[PBE+D3] stishovite (silica), (100) surface, 6.4 Å thick film: electron affinity = 4.10 eV; vs expt.: SiO2 (amorphous): electron affinity = 0.9 eV (298 K)